First-principles data

Crystal, Space group, Case, Theory, Remark, Result
Ag2In2Sn (100) surface, "P4/mbm, No. 127", 8.2 Å slab, DFT-r2SCAN, -, work function 4.3 eV
V3B2, P4/mbm, "In substituting for V (6-fold site), 1 in 18", rVV10, doubtful: it includes the strain energy of another functional's geometry, substitutional energy 5.2 eV
SrTi3O7, "P2_1/m, No. 11", -, DFT-PBEsol, -, absorption edge at α = 10 μm⁻¹ 3.376 eV; power reflection coefficient at 589 nm 19.57 %; refractive index at 589 nm 2.587; imaginary refractive index (589 nm) 0.000; refractive index at 193 nm 2.160
Hf2CuAs4, P-4m2, "neutral Cu vacancy, 28-atom cell, from the pure elements", PET-MAD-S 1.6 (machine-learned potential), -, E_form 0.6 eV
InGa4N2As3 (11-20) surface, "R3m, No. 160", 7.4 Å slab, DFT-PBEsol, -, surface energy 0.0 J m-2
Tl3In2I5, "C2/m, No. 12", "neutral In antisite on the Tl site (site 2 of 2), pure-element reservoirs, 30-atom supercell", r²SCAN+rVV10, -, E_form 0.5 eV
TaNi3, "Pm-3n, No. 223", -, OFR2, -, average DOS within approximately ±0.4 eV of the Fermi level 0.876 states/eV per atom
Mg3Au2In, "P4/mmm, No. 123", -, r²SCAN-L, doubtful, average DOS within approximately ±0.2 eV of the Fermi level 0.325 states/eV per atom